Calculated properties

- LaIrGa₃ (I4mm, No. 107): optB88-vdW calculated E_gap 0.00 eV